When the metal with the most spin at an O vacancy holding one H (charge 0; with one electron trapped on metals) in non-crystalline Ga₂O₃ is calculated with HSE06 on r2SCAN geometries (remark: not checked against measurements; a learned potential made the glass; this method's Ga and In couplings were 30 to 70% too small in two measured radicals; the isotropic part lacks core polarization; such forms are almost never the stable ones; some sites may ionize in a larger cell), the isotropic ⁶⁹Ga hyperfine coupling (mean over the 8 sites where it's bonded to 4 O) is 2776 MHz.
We ran HSE06 on r2SCAN geometries on a Ga atom (neighbours O at 1.81, 1.88, 1.88 and 1.89 Å; nearest metal Ga at 2.88 Å; 2.05 Å from the defect) at an O vacancy (charge +1; the missing O was bonded to 2 Ga and 2 Zn; nearest metals Zn at 1.8 Å, Zn at 1.8 Å, Ga at 2.1 Å, Ga at 2.4 Å and Ga at 3.5 Å) in amorphous Ga-Zn-O with Ga:Zn = 2:1 (remark: not checked against measurements; a learned potential made the glass; this method's Ga and In couplings were 30 to 70% too small in two measured radicals; the isotropic part lacks core polarization; this form is never the stable one in HSE06) and found that its A_iso(⁶⁹Ga) is 54.0 MHz, its ⁶⁹Ga hyperfine tensor principal component with the smallest absolute value is 48.7 MHz, its ⁶⁹Ga hyperfine principal value (intermediate in magnitude) is 50.3 MHz and its largest-magnitude principal value of the ⁶⁹Ga hyperfine tensor is 62.8 MHz.
We ran r2SCAN on a Ga atom (neighbours O at 1.87, 1.87, 1.89, 2.00 and 2.26 Å; nearest metal Ga at 3.09 Å; 4.48 Å from the defect) at an O vacancy with one H 2.3 Å away (charge 0; as H on metal; the missing O was bonded to 1 In and 2 Ga; the metals nearest to the vacant site are Ga at 1.7 Å, Ga at 2.0 Å, In at 2.2 Å, Zn at 3.1 Å and Ga at 3.2 Å) in amorphous In-Ga-Zn oxide (In:Ga:Zn = 1:4:1) (remark: not checked against measurements; a learned potential made the glass; this method's Ga and In couplings were 30 to 70% too small in two measured radicals; the isotropic part lacks core polarization; this form is never the stable one in HSE06) and found that its A_iso(⁶⁹Ga) is 94.6 MHz, its ⁶⁹Ga hyperfine tensor principal component with the smallest absolute value is 92.2 MHz, its ⁶⁹Ga hyperfine principal value (intermediate in magnitude) is 92.8 MHz and its largest-magnitude principal value of the ⁶⁹Ga hyperfine tensor is 98.8 MHz.